- Cu substituting for Al at the Σ3 (112)[1-10] symmetric tilt grain boundary in CsCl-type RuAl, 1.15 solute atoms per nm²: PBEsol (remark: not checked against measurements; a lower, rearranged form isn't counted) lowest segregation energy relative to the same kind of site in bulk RuAl (negative if bound) -0.33 eV